## hydrolytic cleavage of the Si–H bond in Si(SiH3)3-H (a cluster representing silicon) in liquid water, associative route in pure H₂O, 3 explicit waters in addition to the reactants
DLPNO-CCSD(T)/CBS//B3LYP-D4 plus ωB97M-V/SMD solvation results
remark: this method missed its lab check; the change with temperature is unreliable
log10 of the Eyring rate per bond in s⁻¹ (80 °C, in pure water): -12.3
log10 of the Eyring rate per bond in s⁻¹ (160 °C, in pure water): -9.2

## Ga-O bond breaking by H2O2(aq), without O-O scission, in Ga2O3 modeled as a GaF2(H2O)-OGa(OH)2(H2O) cluster, 3 additional explicit H₂O, etchant at 1 mol L⁻¹, path starting with binding of the new group at the metal center
r2SCAN-D4/SMD//B3LYP-D4 results
remark: this method missed its lab check; the change with temperature is unreliable; the metal has fewer neighbors than in many solids, so may react far more easily than its film; the metal may hold too few waters; ωB97M-V's barriers on metals are below measured ones; forms with a further bridge, which can be much lower, were left out
log10 of the Eyring rate per bond in s⁻¹ (80 °C, 1 mol/L of etchant): 6.4

## HF2⁻-induced Si–Si cleavage of Si(SiH3)2(OH)-SiH3 in water (cluster model for Si), no further explicit waters, etchant at 1 mol/L, associative path
PBE0-D3(BJ)/SMD//B3LYP-D4 results
remark: this method missed its lab check; the change with temperature is unreliable; with so few waters the separated reactants lie too high, so the etchant seems too reactive
log10 of the Eyring rate per bond in s⁻¹ (80 °C, 1 mol/L of etchant): 1.4

## aqueous cleavage of the Zn-O bond of Zn(OH)(H2O)2-OGa(OH)2(H2O) (a cluster model of an oxide of In, Ga, Zn or Sn, such as IGZO or ITO) by F⁻, 3 additional explicit H₂O, etchant at 1 mol L⁻¹, path starting with binding of the new group at the metal center
LC-ωPBE-D3(BJ)/SMD//B3LYP-D4 results
remark: this method missed its lab check; the change with temperature is unreliable; the metal has fewer neighbors than in many solids, so may react far more easily than its film; the metal may hold too few waters; ωB97M-V's barriers on metals are below measured ones; forms with a further bridge, which can be much lower, were left out
log10 of the Eyring rate per bond in s⁻¹ (80 °C, 1 mol/L of etchant): 5.6

## Si–H bond-breaking reaction of SiGe with HF in aqueous media (cluster model: Si(GeH3)2(OH)–H), 3 added explicit waters, c(etchant) = 1 mol/L, along the associative path
LC-ωPBE-D3(BJ)/SMD//B3LYP-D4 results
remark: this method missed its lab check; the change with temperature is unreliable
log10 of the Eyring rate per bond in s⁻¹ (80 °C, 1 mol/L of etchant): 0.8

## aqueous etch step in which HF and H3O⁺ together break the Si-O bond of the Hf-silicate cluster Si(OH)3-OHf(OH)3, associative route in 1 M pre-associated etchant with 3 extra explicit solvent waters
r2SCAN-D4/SMD//B3LYP-D4 results
remark: this method missed its lab check; the change with temperature is unreliable; the metal has fewer neighbors than in many solids, so may react far more easily than its film; the metal may hold too few waters; forms with a further bridge, which can be much lower, were left out
log10 of the Eyring rate per bond in s⁻¹ (80 °C, 1 mol/L of preassociated etchant): 4.4

## hydrolysis of the Ge–F bond in [GeF4–F]⁻ by H2O in aqueous solution, associative route in pure H₂O, 3 explicit waters in addition to the reactants
ωB97M-V/C-PCM//B3LYP-D4 results
remark: this method missed its lab check; the change with temperature is unreliable
log10 of the Eyring rate per bond in s⁻¹ (80 °C, in pure water): 4.2
log10 of the Eyring rate per bond in s⁻¹ (160 °C, in pure water): 5.7

## wet-etch step in which aqueous F⁻ breaks the Si-Cl bond of Si(SiH3)3-Cl (a model cluster for silicon previously etched with a halogen), 3 added explicit waters, c(etchant) = 1 mol/L, along the associative path
r2SCAN-D4/SMD//B3LYP-D4 results
remark: this method missed its lab check; the change with temperature is unreliable; rough, as its top isn't a saddle
log10 of the Eyring rate per bond in s⁻¹ (80 °C, 1 mol/L of etchant): 6.4

## the aqueous cleavage of the Zn-O bond of Zn(OH)(H2O)2-OZn(OH)(H2O)2 (a cluster model of an oxide of In, Ga, Zn or Sn, such as IGZO or ITO) by HO2⁻ (keeping its O-O bond), 3 further explicit waters, etchant at 1 mol/L, a path on which the metal first binds the new group
LC-ωPBE-D3(BJ)/SMD//B3LYP-D4 results
remark: this method missed its lab check; the change with temperature is unreliable; the metal has fewer neighbors than in many solids, so may react far more easily than its film; the metal may hold too few waters; ωB97M-V's barriers on metals are below measured ones; forms with a further bridge, which can be much lower, were left out
log10 of the Eyring rate per bond in s⁻¹ (80 °C, 1 mol/L of etchant): 9.3

## HO2⁻-induced Si–O scission in Si(OH)F2-OSiH3 (a cluster mimicking SiO2) in aqueous medium via a pathway that preserves the reagent's O–O bond, 3 added explicit waters, c(etchant) = 1 mol/L, along the associative path
r2SCAN-D4/SMD//B3LYP-D4 results
remark: this method missed its lab check; the change with temperature is unreliable
log10 of the Eyring rate per bond in s⁻¹ (80 °C, 1 mol/L of etchant): 1.9

## aqueous cleavage of the Si-N bond of Si(NH2)3-NHSiH3 (a cluster model of silicon nitride) by water (helped by NH4⁺), 3 added explicit waters, c(etchant) = 1 mol/L, along the associative path
r2SCAN-D4/SMD//B3LYP-D4 results
remark: this method missed its lab check; the change with temperature is unreliable; probably overstates the barrier, as another protonated group would leave first; ωB97M-V's Si-N barriers are far below those from measured etch rates
log10 of the Eyring rate per bond in s⁻¹ (80 °C, 1 mol/L of etchant): 5.7

## aqueous-phase oxidation of SiH2(GeH3)-GeH3 (a model cluster for SiGe) with H2SO5 at the Si-Ge bond, 3 more explicit waters, c(etchant) = 1 mol/L, etchant preassembled, oxidation in one step
ωB97M-V/C-PCM//B3LYP-D4 results
remark: this method missed its lab check; the change with temperature is unreliable; ωB97M-V's barriers for Ge and SiGe are far above those from measured etch rates
log10 of the Eyring rate per bond in s⁻¹ (80 °C, 1 mol/L of preassociated etchant): -10.6
log10 of the Eyring rate per bond in s⁻¹ (130 °C, 1 mol/L of preassociated etchant): -8.7